RPBE//rev-vdW-DF2 run on the reaction 9 MoO2Br2(g) + 13 SiCl4(g) + 26 H2(g) → Mo3Si(s) + 6 MoOBr3(g) + 12 SiO(g) + 52 HCl(g) (remark: this method missed its lab check, putting depositions too far uphill) finished: electronic reaction energy = 53.18 eV, reaction free energy with each gas at 1 bar (200 °C) = 34.78 eV, reaction free energy with each gas at 1 bar (300 °C) = 31.02 eV, reaction free energy with each gas at 1 bar (400 °C) = 27.30 eV
r²SCAN+rVV10 run on initially unpassivated rhodium (100) surface with iodine adsorbed to an areal density of 0.9 atoms/nm², reaction I(g) → I(surface), 1.15 nm² cell (remark: this method missed its lab check; its electronic state is in doubt) finished: mean reaction energy (from zero up to this coverage) = -4.11 eV
HISS run on interstitial O near the interface of SiO2 on 4H-SiC(11-20), 1.7 Å into the amorphous SiO2 from interface 1, bonded to 1 O + 1 Si at charge 0, bonded to 2 Si at charge -2 (remark: one site in one model; its rebonding leaves an atom further out short of a bond; its depth differs with its charge; the same calculation in HSE06 missed its lab check) finished: transition level above valence band of 4H-SiC (0/-1) = 0.74 eV, transition level above valence band of 4H-SiC (-1/-2) = 2.29 eV
BEEF-vdW on rev-vdW-DF2 geometries run on pristine Ir(111), ordered monolayer of the thiol C2H6S (R-SH → RS* + ½ H2, R = ethyl), 3.93 molecules per nm², 1 per cell (remark: this kind of calculation missed its lab check; such changes were mostly too negative) finished: change in work function on coating = -1.82 eV